Simulation summary

According to LDA, Zn$_{4}$SO$_{3}$ (No. 215) has a formation energy referenced to the F$\bar{4}$3m phases of ZnS and ZnO of 77.77 meV per atom.